Simulation summary

WC predicts that V₂CrMn in Fm-3m, #225 has a density of states N(E) averaged over approximately E_F ± 0.2 eV of 0.640 states/eV per atom and a Fermi-surface average of v_F of 4.444 10⁵ m/s.

rSCAN gives CoNi₃SiGe in P-6m2, #187 a density of states N(E) averaged over approximately E_F ± 0.2 eV of 0.629 states/eV per atom.

DFT-r2SCAN gives Co3Al2 in R-3m (+1.6% uniaxial strain along [0001]) a density of states N(E) averaged over approximately E_F ± 0.2 eV of 0.620 states/eV per atom, a near-E_F spin polarization of -39.13 %, a largest on-site spin moment of 1.282 Bohr magnetons, an E(ε) − E(0) of 2.811 meV per atom and a uniaxial normal stress (compression negative) of 4.364 GPa.

DFT-r2SCAN gives Pd₂Au₃In₃ in P-62m, #189 a density of states N(E) averaged over approximately E_F ± 0.2 eV of 0.203 states/eV per atom.

DFT-PBEsol gives Zr₄W in I4/m, #87 a density of states N(E) averaged over approximately E_F ± 0.2 eV of 1.227 states/eV per atom, a G_VRH of 41.64 GPa, an E_VRH of 110.5 GPa, a C11 of 154.9 GPa, a C12 of 79.73 GPa and a C13 of 73.77 GPa.

DFT-PBEsol gives Nb₅Cr in Cmmm, #65 (+2% biaxial strain in the (001) plane) a density of states N(E) averaged over approximately E_F ± 0.2 eV of 1.286 states/eV per atom, an E(ε) − E(0) of 9.847 meV per atom and a ⟨σ_∥⟩ (tension positive) of 5.057 GPa.

DFT (LDA) predicts that Sr₂Au₂InGa₅ in C2, #5 has a density of states N(E) averaged over approximately E_F ± 0.2 eV of 0.384 states/eV per atom.

DFT-PBEsol gives WMo₆ in C2/m, #12 (+1.6% biaxial strain in the (001) plane, other dimensions held) a density of states N(E) averaged over approximately E_F ± 0.2 eV of 0.636 states/eV per atom, an E(ε) − E(0) of 14.73 meV per atom and a ⟨σ_∥⟩ (tension positive) of 9.627 GPa.

MGGAC predicts that niobium trialuminide (NbAl₃) in Pm-3m, #221 has a density of states N(E) averaged over approximately E_F ± 0.2 eV of 0.535 states/eV per atom and a Fermi-surface average of v_F of 5.915 10⁵ m/s.

vdW-DF2 gives Nb₃Te₂ in I4/mmm, #139 a density of states N(E) averaged over approximately E_F ± 0.2 eV of 0.491 states/eV per atom.

WC gives IrCu₄Ag in P3m1, #156 (+3% uniaxial strain along [11-20]) (remark: doubtful: the average over energy may be far from the value at the Fermi level itself, and can even change the other way) a density of states N(E) averaged over approximately E_F ± 0.2 eV of 0.546 states/eV per atom.

LAK gives HgMg₄O₅ in I4/mmm, #139 a density of states N(E) averaged over approximately E_F ± 0.2 eV of 0.034 states/eV per atom.

DFT-PBEsol predicts that Mg₂La₃Sn in Cmmm, #65 (+1.2% uniaxial strain along [010]) has a density of states N(E) averaged over approximately E_F ± 0.2 eV of 0.962 states/eV per atom, an E(ε) − E(0) of 0.425 meV per atom and a uniaxial normal stress (compression negative) of 0.424 GPa.

DFT (LDA) gives K₂AlF₆ in P-3m1, #164 (at 15 GPa) a density of states N(E) averaged over approximately E_F ± 0.2 eV of 1.209 states/eV per atom.

DFT-HSE06 predicts that Al3NAs2 in P-3m1 has a density of states N(E) averaged over approximately E_F ± 0.2 eV of 0.196 states/eV per atom.

BEEF-vdW gives Ti₂Co₃Ga in R-3m, #166 a density of states N(E) averaged over approximately E_F ± 0.2 eV of 0.966 states/eV per atom.